First-principles data

formula	system	functional	remark	⁶⁷Zn quadrupole coupling C_Q (eQV_zz/h) [MHz]	quadrupole asymmetry parameter η
underdense amorphous InGaZnO4 of density 5.53 g/cm³	Zn atom (with a share of the trapped electrons; neighbours O at 1.96, 2.06 and 2.12 Å; nearest metal Ga at 2.55 Å; 1.65 Å from the defect) at an O vacancy (charge 0; the missing O was bonded to 2 In, 1 Ga and 1 Zn; nearest metals Ga at 1.4 Å, Zn at 1.6 Å, In at 2.5 Å, In at 2.9 Å and Ga at 3.1 Å)	HSE06 on r2SCAN geometries	such values missed their lab check; a learned potential made the glass	19.2	0.74